Relaxed structures from a DFT study of Mn on Ga's site at the Ga core of the Lomer edge dislocation in GaAs (F-43m)

They can include metastable forms and reference structures, such as a clean host or a free molecule. Learned potentials proposed many of the starting structures, and made any amorphous part.

The defect in the dipole's cell (As280Ga279Mn, charge +1, net moment 5 μB), relaxed in r2SCAN:
560
Lattice="19.9079 -20.1493 -2.0116 19.9108 20.1493 1.9971 0 0 16.0337" pbc="T T T"
Ga 19.949 -18.003 -0.006
As 22.045 -16.562 -0.008
As 18.073 -16.513 -0.007
Ga 20.442 -12.251 -0.008
Ga 24.433 -12.278 -0.009
Ga 16.549 -12.147 -0.006
Ga 12.634 -11.985 -0.005
As 26.506 -10.872 -0.009
As 18.534 -10.758 -0.007
As 22.454 -10.813 -0.009
As 10.615 -10.682 -0.004
As 14.64 -10.684 -0.006
Ga 8.619 -6.706 -0.003
Ga 12.639 -6.701 -0.005
Ga 16.518 -6.564 -0.006
Ga 20.37 -6.477 -0.008
Ga 24.376 -6.464 -0.01
Ga 28.465 -6.37 -0.011
Ga 32.579 -6.373 -0.012
As 10.626 -5.42 -0.004
As 6.731 -5.232 -0.003
As 14.516 -5.22 -0.005
As 18.367 -5.034 -0.007
As 22.318 -5.027 -0.009
As 26.354 -4.971 -0.01
As 34.693 -4.973 -0.012
As 30.524 -4.85 -0.011
Ga 8.812 -1.461 -0.003
Ga 12.445 -1.432 -0.004
Ga 5.488 -0.833 -0.002
Mn 15.491 -0.802 -0.007
Ga 1.526 -0.747 -0.001
Ga 19.653 -0.738 -0.008
Ga 23.716 -0.697 -0.009
Ga 37.319 -0.7 -0.014
Ga 27.813 -0.62 -0.01
Ga 33.23 -0.62 -0.012
As 19.554 -19.403 1.997
Ga 18.292 -15.098 1.997
Ga 22.258 -15.138 1.998
As 20.328 -13.674 1.996
As 24.344 -13.732 1.996
As 16.476 -13.523 1.998
Ga 18.537 -9.364 1.997
Ga 22.458 -9.367 1.995
Ga 26.498 -9.382 1.995
Ga 30.522 -9.389 1.995
Ga 10.62 -9.343 1.999
Ga 14.639 -9.343 2.001
As 8.606 -8.03 2.006
As 12.631 -8.03 2.003
As 16.584 -7.937 1.997
As 20.476 -7.903 1.995
As 24.462 -7.924 1.994
As 28.509 -7.867 1.994
Ga 10.644 -4.091 1.975
Ga 6.813 -3.891 2.012
Ga 14.481 -3.884 2.026
Ga 18.169 -3.643 2.021
Ga 22.127 -3.594 1.994
Ga 26.217 -3.516 1.993
Ga 34.828 -3.519 1.992
Ga 30.522 -3.357 1.993
As 5.119 -2.215 2.013
As 16.165 -2.214 1.979
As 20.047 -2.152 1.993
As 24.056 -2.117 1.994
As 36.992 -2.117 1.991
As 28.221 -2.022 1.993
As 32.827 -2.022 1.992
Ga 4.058 2.108 2.013
Ga 17.169 2.069 1.97
Ga 21.178 2.141 1.991
Ga 25.122 2.203 1.995
Ga 35.922 2.204 1.99
Ga 28.788 2.68 1.993
Ga 32.256 2.679 1.992
As 10.583 3.175 2.027
As 6.244 3.482 2.005
As 14.968 3.466 2
As 19.078 3.576 1.996
As 23.058 3.632 1.995
As 26.764 3.93 1.994
As 34.28 3.93 1.992
As 30.523 4.276 1.993
Ga 8.596 7.743 2.005
Ga 12.626 7.732 2.003
Ga 16.704 7.863 1.996
Ga 20.697 7.894 1.996
Ga 24.592 8.002 1.995
Ga 28.508 8.164 1.994
As 10.614 9.257 2.002
As 14.628 9.269 1.999
As 18.684 9.334 1.997
As 22.607 9.392 1.995
As 26.501 9.465 1.995
Ga 24.635 13.577 1.995
Ga 16.761 13.68 1.999
Ga 20.767 13.667 1.997
As 18.823 15.121 1.997
As 22.784 15.108 1.996
As 8.822 -2.565 2.091
As 12.463 -2.566 2.085
Ga 8.205 1.957 2.055
Ga 12.96 1.982 2.063
Ga 19.95 -18.003 4.002
As 22.044 -16.563 4
As 18.073 -16.513 4.001
Ga 20.442 -12.251 4.001
Ga 24.433 -12.277 4
Ga 16.549 -12.148 4.003
Ga 12.632 -11.984 4.003
As 26.506 -10.87 4.001
As 18.533 -10.758 4.002
As 22.454 -10.813 3.999
As 10.615 -10.68 4.005
As 14.64 -10.686 4.004
Ga 8.638 -6.685 4.006
Ga 12.608 -6.692 4.008
Ga 16.518 -6.581 4.009
Ga 20.382 -6.489 4.006
Ga 24.377 -6.463 3.998
Ga 28.466 -6.37 3.998
Ga 32.58 -6.372 3.997
As 10.625 -5.37 4.011
As 6.729 -5.236 4.019
As 14.514 -5.25 4.022
As 18.374 -5.058 4.012
As 22.32 -5.027 3.999
As 26.355 -4.971 3.998
As 34.694 -4.973 3.996
As 30.524 -4.849 3.997
Ga 11.851 -1.186 4.048
Ga 15.726 -0.871 3.99
Ga 5.544 -0.816 4.019
Ga 1.536 -0.742 4.01
Ga 19.694 -0.748 3.995
Ga 23.724 -0.698 3.998
Ga 37.321 -0.699 3.995
Ga 27.816 -0.62 3.998
Ga 33.23 -0.62 3.996
As 7.741 0.545 4.02
As 13.513 0.545 4
As 3.675 0.701 4.01
As 17.558 0.695 3.998
As 21.584 0.745 3.998
As 25.62 0.817 3.999
As 35.429 0.817 3.994
As 29.279 1.343 3.997
As 31.766 1.343 3.996
Ga 10.598 4.686 4.033
Ga 6.402 4.927 4.013
Ga 14.826 4.915 3.999
Ga 18.878 5.003 3.997
Ga 22.845 5.048 3.999
Ga 26.675 5.302 3.998
Ga 34.372 5.302 3.996
Ga 30.525 5.574 3.997
As 8.569 6.244 4.014
As 12.649 6.229 4.009
As 16.79 6.413 4.002
As 20.808 6.473 4
As 24.661 6.627 3.999
As 28.513 6.832 3.998
As 32.535 6.833 3.996
Ga 14.638 10.76 4.003
Ga 18.683 10.778 4.001
Ga 22.607 10.784 3.999
Ga 26.51 10.805 4.001
As 16.677 12.221 4.003
As 20.668 12.246 4.001
As 24.563 12.212 4
As 12.63 12.281 4.004
Ga 22.971 16.514 4.003
Ga 19.008 16.55 4.002
As 21.094 18.001 4.002
Ga 9.42 -1.179 4.058
As 19.555 -19.404 6.005
Ga 18.292 -15.099 6.005
Ga 22.259 -15.139 6.004
As 20.329 -13.675 6.004
As 24.347 -13.734 6.003
As 16.476 -13.524 6.007
Ga 18.538 -9.369 6.008
Ga 22.46 -9.371 6.005
Ga 26.497 -9.379 6.002
Ga 30.523 -9.388 6.001
Ga 10.616 -9.342 6.011
Ga 14.631 -9.342 6.009
As 8.609 -8.021 6.011
As 12.624 -8.028 6.012
As 16.582 -7.946 6.012
As 20.478 -7.91 6.008
As 24.462 -7.923 6.003
As 28.51 -7.866 6.002
Ga 10.625 -4.026 6.013
Ga 6.843 -3.856 6.013
Ga 14.407 -3.868 6.011
Ga 18.175 -3.637 6.008
Ga 22.132 -3.598 6.003
Ga 26.218 -3.516 6.002
Ga 34.828 -3.518 6
Ga 30.522 -3.357 6.001
As 8.798 -2.512 6.014
As 12.452 -2.517 6.013
As 5.119 -2.212 6.016
As 16.126 -2.221 6.018
As 20.052 -2.149 6.004
As 24.057 -2.116 6.003
As 36.992 -2.117 5.999
As 28.221 -2.021 6.002
As 32.827 -2.022 6
Ga 8.196 1.938 6.024
Ga 13.061 1.917 6.009
Ga 4.056 2.106 6.015
Ga 17.182 2.094 6.001
Ga 21.189 2.143 6.003
Ga 25.126 2.203 6.004
Ga 35.923 2.204 5.999
Ga 28.79 2.68 6.002
Ga 32.257 2.679 6.001
As 10.615 3.124 6.011
As 6.243 3.476 6.012
As 14.995 3.474 6.007
As 19.096 3.584 6.005
As 23.065 3.636 6.005
As 26.767 3.93 6.002
As 34.281 3.929 6
As 30.524 4.276 6.001
Ga 8.594 7.744 6.016
Ga 12.631 7.733 6.011
Ga 16.706 7.866 6.006
Ga 20.699 7.896 6.004
Ga 24.592 8.002 6.004
Ga 28.51 8.165 6.002
As 10.615 9.257 6.011
As 14.63 9.272 6.009
As 18.686 9.335 6.006
As 22.608 9.394 6.004
As 26.501 9.465 6.005
Ga 24.636 13.577 6.005
Ga 16.762 13.681 6.007
Ga 20.768 13.668 6.006
As 18.823 15.122 6.007
As 22.785 15.108 6.008
Ga 19.95 -18.003 8.009
As 22.044 -16.563 8.008
As 18.073 -16.514 8.009
Ga 20.444 -12.254 8.009
Ga 24.435 -12.28 8.006
Ga 16.547 -12.148 8.011
Ga 12.631 -11.986 8.012
As 26.506 -10.871 8.004
As 18.534 -10.763 8.01
As 22.456 -10.817 8.007
As 10.613 -10.683 8.013
As 14.638 -10.687 8.011
Ga 8.636 -6.676 8.014
Ga 12.604 -6.681 8.012
Ga 16.506 -6.57 8.011
Ga 20.377 -6.484 8.009
Ga 24.377 -6.465 8.007
Ga 28.466 -6.37 8.006
Ga 32.58 -6.372 8.005
As 10.62 -5.365 8.013
As 6.732 -5.222 8.014
As 14.507 -5.232 8.012
As 18.364 -5.048 8.01
As 22.319 -5.027 8.009
As 26.355 -4.971 8.007
As 34.694 -4.972 8.005
As 30.524 -4.849 8.006
Ga 9.411 -1.224 8.013
Ga 11.846 -1.231 8.013
Ga 5.556 -0.811 8.015
Ga 15.693 -0.825 8.01
Ga 1.539 -0.741 8.016
Ga 19.695 -0.747 8.009
Ga 23.726 -0.699 8.008
Ga 37.322 -0.698 8.003
Ga 27.816 -0.62 8.007
Ga 33.231 -0.62 8.005
As 7.756 0.537 8.014
As 13.491 0.533 8.011
As 3.678 0.699 8.016
As 17.559 0.697 8.009
As 21.585 0.745 8.009
As 25.621 0.817 8.008
As 35.429 0.817 8.003
As 29.28 1.344 8.006
As 31.767 1.343 8.005
Ga 10.614 4.653 8.013
Ga 6.406 4.925 8.014
Ga 14.829 4.916 8.011
Ga 18.882 5.006 8.01
Ga 22.848 5.05 8.009
Ga 26.677 5.302 8.006
Ga 34.372 5.301 8.004
Ga 30.525 5.574 8.005
As 8.58 6.23 8.013
As 12.651 6.223 8.012
As 16.794 6.414 8.011
As 20.811 6.475 8.01
As 24.662 6.628 8.008
As 28.514 6.833 8.006
As 32.535 6.832 8.004
Ga 14.64 10.762 8.012
Ga 18.684 10.78 8.011
Ga 22.609 10.786 8.009
Ga 26.515 10.812 8.007
As 16.678 12.222 8.012
As 20.67 12.247 8.01
As 24.565 12.214 8.011
As 12.63 12.282 8.012
Ga 22.977 16.523 8.011
Ga 19.009 16.553 8.011
As 21.093 18.002 8.01
As 19.554 -19.403 10.013
Ga 18.292 -15.098 10.013
Ga 22.258 -15.139 10.012
As 20.328 -13.675 10.014
As 24.344 -13.733 10.011
As 16.476 -13.524 10.015
Ga 18.538 -9.37 10.012
Ga 22.461 -9.372 10.01
Ga 26.499 -9.383 10.009
Ga 30.523 -9.389 10.008
Ga 10.616 -9.342 10.015
Ga 14.631 -9.342 10.014
As 8.609 -8.021 10.016
As 12.624 -8.028 10.012
As 16.583 -7.946 10.009
As 20.478 -7.911 10.01
As 24.463 -7.925 10.011
As 28.51 -7.867 10.01
Ga 10.625 -4.026 10.013
Ga 6.844 -3.856 10.014
Ga 14.407 -3.868 10.013
Ga 18.175 -3.638 10.011
Ga 22.132 -3.597 10.013
Ga 26.219 -3.517 10.011
Ga 34.828 -3.518 10.009
Ga 30.522 -3.357 10.01
As 8.798 -2.512 10.012
As 12.453 -2.518 10.014
As 5.119 -2.212 10.015
As 16.126 -2.221 10.002
As 20.052 -2.149 10.015
As 24.057 -2.116 10.013
As 36.992 -2.117 10.007
As 28.221 -2.021 10.011
As 32.827 -2.022 10.009
Ga 8.195 1.938 10.005
Ga 13.06 1.917 10.014
Ga 4.056 2.106 10.017
Ga 17.182 2.094 10.018
Ga 21.189 2.143 10.015
Ga 25.126 2.204 10.013
Ga 35.923 2.204 10.007
Ga 28.79 2.681 10.01
Ga 32.257 2.679 10.009
As 10.615 3.124 10.015
As 6.242 3.477 10.016
As 14.995 3.474 10.016
As 19.096 3.584 10.015
As 23.065 3.635 10.013
As 26.767 3.931 10.011
As 34.28 3.93 10.009
As 30.524 4.276 10.01
Ga 8.595 7.744 10.01
Ga 12.631 7.733 10.013
Ga 16.706 7.866 10.015
Ga 20.699 7.896 10.015
Ga 24.594 8.004 10.012
Ga 28.508 8.163 10.011
As 10.616 9.257 10.015
As 14.63 9.272 10.015
As 18.686 9.336 10.015
As 22.608 9.394 10.013
As 26.503 9.468 10.012
Ga 24.645 13.587 10.012
Ga 16.762 13.681 10.016
Ga 20.77 13.671 10.014
As 18.824 15.122 10.014
As 22.786 15.11 10.013
Ga 19.949 -18.003 12.017
As 22.045 -16.563 12.017
As 18.073 -16.513 12.018
Ga 20.442 -12.251 12.018
Ga 24.433 -12.278 12.016
Ga 16.549 -12.148 12.018
Ga 12.632 -11.984 12.02
As 26.506 -10.872 12.014
As 18.533 -10.758 12.019
As 22.454 -10.813 12.017
As 10.615 -10.68 12.021
As 14.64 -10.686 12.018
Ga 8.639 -6.684 12.022
Ga 12.608 -6.692 12.016
Ga 16.518 -6.581 12.012
Ga 20.382 -6.49 12.011
Ga 24.378 -6.465 12.015
Ga 28.466 -6.37 12.014
Ga 32.58 -6.373 12.013
As 10.625 -5.37 12.015
As 14.515 -5.25 12.002
As 6.729 -5.235 12.009
As 18.374 -5.058 12.007
As 22.321 -5.028 12.017
As 26.356 -4.971 12.015
As 34.693 -4.973 12.013
As 30.524 -4.85 12.014
Ga 9.421 -1.178 11.968
Ga 11.851 -1.187 11.978
Ga 15.727 -0.871 12.031
Ga 5.544 -0.816 12.012
Ga 1.536 -0.742 12.023
Ga 19.694 -0.748 12.023
Ga 23.725 -0.698 12.018
Ga 37.321 -0.699 12.011
Ga 27.816 -0.62 12.015
Ga 33.23 -0.62 12.013
As 7.741 0.545 12.008
As 13.513 0.545 12.023
As 3.675 0.701 12.022
As 17.558 0.695 12.021
As 21.584 0.745 12.019
As 25.62 0.817 12.017
As 35.429 0.817 12.011
As 29.279 1.344 12.015
As 31.766 1.343 12.014
Ga 10.598 4.686 11.993
Ga 6.403 4.927 12.016
Ga 14.826 4.915 12.023
Ga 18.878 5.003 12.022
Ga 22.845 5.049 12.019
Ga 26.675 5.302 12.016
Ga 34.372 5.301 12.013
Ga 30.524 5.574 12.014
As 8.569 6.244 12.013
As 12.649 6.229 12.016
As 16.791 6.413 12.019
As 20.808 6.473 12.019
As 24.661 6.627 12.016
As 28.513 6.832 12.016
As 32.534 6.832 12.014
Ga 14.639 10.76 12.02
Ga 18.683 10.779 12.02
Ga 22.609 10.786 12.017
Ga 26.515 10.812 12.016
As 16.677 12.221 12.02
As 20.669 12.247 12.017
As 24.565 12.214 12.013
As 12.63 12.281 12.02
Ga 22.977 16.523 12.016
Ga 19.009 16.553 12.018
As 21.093 18.002 12.017
As 8.822 -2.564 13.935
As 12.464 -2.567 13.941
As 19.55 -19.402 14.022
Ga 18.292 -15.098 14.022
Ga 22.259 -15.138 14.021
As 20.328 -13.674 14.022
As 24.346 -13.734 14.02
As 16.476 -13.523 14.023
Ga 18.537 -9.364 14.023
Ga 22.458 -9.367 14.021
Ga 26.498 -9.383 14.019
Ga 30.522 -9.389 14.018
Ga 10.62 -9.343 14.027
Ga 14.639 -9.343 14.022
As 8.606 -8.03 14.021
As 12.631 -8.03 14.021
As 16.584 -7.937 14.025
As 20.476 -7.904 14.022
As 24.462 -7.925 14.02
As 28.509 -7.867 14.019
Ga 6.814 -3.89 14.016
Ga 14.482 -3.885 13.998
Ga 18.169 -3.642 13.998
Ga 22.128 -3.594 14.022
Ga 26.217 -3.516 14.019
Ga 34.828 -3.519 14.017
Ga 30.521 -3.357 14.018
As 5.119 -2.215 14.017
As 16.166 -2.214 14.042
As 20.048 -2.153 14.026
As 24.056 -2.117 14.021
As 36.992 -2.117 14.015
As 28.221 -2.022 14.019
As 32.827 -2.022 14.017
Ga 8.205 1.957 13.974
Ga 12.96 1.981 13.96
Ga 4.058 2.108 14.019
Ga 17.169 2.07 14.049
Ga 21.178 2.142 14.026
Ga 25.121 2.203 14.022
Ga 35.922 2.204 14.015
Ga 28.788 2.68 14.019
Ga 32.256 2.679 14.018
As 10.583 3.175 13.999
As 6.244 3.482 14.024
As 14.968 3.466 14.022
As 19.078 3.576 14.023
As 23.058 3.633 14.022
As 26.764 3.93 14.02
As 34.28 3.929 14.018
As 30.523 4.276 14.019
Ga 8.596 7.743 14.022
Ga 12.626 7.732 14.022
Ga 16.704 7.863 14.025
Ga 20.697 7.895 14.023
Ga 24.592 8.002 14.02
Ga 28.509 8.165 14.02
As 10.614 9.257 14.024
As 14.628 9.27 14.024
As 18.684 9.334 14.024
As 22.607 9.393 14.021
As 26.501 9.465 14.018
Ga 24.637 13.577 14.019
Ga 16.761 13.68 14.024
Ga 20.768 13.668 14.022
As 18.823 15.121 14.022
As 22.785 15.108 14.018
Ga 10.645 -4.09 14.051
As 7.72 0.624 16.031
As 17.495 0.637 16.026
As 3.658 0.715 16.033
As 13.349 0.726 16.029
As 21.566 0.734 16.025
As 25.615 0.815 16.025
As 35.428 0.817 16.02
As 29.278 1.343 16.023
As 31.765 1.343 16.022
Ga 10.601 4.68 16.03
Ga 6.406 4.927 16.031
Ga 14.814 4.908 16.028
Ga 18.876 4.999 16.026
Ga 22.844 5.049 16.025
Ga 26.675 5.302 16.023
Ga 34.372 5.302 16.021
Ga 30.524 5.574 16.023
As 8.572 6.241 16.03
As 12.645 6.229 16.029
As 16.784 6.406 16.028
As 20.805 6.472 16.026
As 24.66 6.627 16.024
As 28.513 6.832 16.023
As 32.535 6.833 16.021
Ga 14.638 10.759 16.029
Ga 18.682 10.778 16.027
Ga 22.607 10.784 16.025
Ga 26.51 10.805 16.022
As 16.676 12.221 16.028
As 20.668 12.247 16.026
As 24.563 12.212 16.024
As 12.629 12.28 16.029
Ga 22.972 16.514 16.023
Ga 19.008 16.55 16.027
As 21.094 18.001 16.024
